Simulation summary

With r2SCAN, we obtain for WHfS4 in P-6m2 (on the lattice of WMoS4) a N(E) within ~0.2 eV of E_F of 0.110 states/eV per atom. Calculations on Ir2GeSi in P21 (+0.75% biaxial strain in the (001) plane) with PBE (remark: doubtful) yield a N(E) within ~0.2 eV of E_F of 0.124 states/eV per atom. Calculations on Ta2S5 in Cmmm (at 4.5 GPa) with PBEsol yield a N(E) within ~0.2 eV of E_F of 0.538 states/eV per atom. Calculations on CuGeO2 in P4/nmm (at 2.5 GPa) with PBE yield a N(E) within ~0.2 eV of E_F of 0.327 states/eV per atom. With rSCAN, we obtain for WV3Si2Ge2 in Pm a N(E) within ~0.2 eV of E_F of 0.598 states/eV per atom. Calculations on theta-TaN with LDA yield a N(E) within ~0.2 eV of E_F of 0.037 states/eV per atom. With r2SCAN, we obtain for HgGeO3 in R32 (at 6 GPa) (remark: doubtful) a N(E) within ~0.2 eV of E_F of 0.011 states/eV per atom. Calculations on CrReO6 in P4mm with r2SCAN+rVV10 yield a N(E) within ~0.2 eV of E_F of 0.362 states/eV per atom.